With r2SCAN, we obtain for trigonal ThScCsBTe2 (P3m1) a bulk modulus of 45 GPa.
With PBEsol, we obtain for monoclinic InLu4Te3 (P2/c) a bulk modulus of 61 GPa.
Calculations on orthorhombic Al2Cu2NbTa (Amm2) with r2SCAN yield a bulk modulus of 177 GPa.
Calculations on orthorhombic Sn3CoMn2 (Cmmm) with r2SCAN yield a bulk modulus of 63 GPa.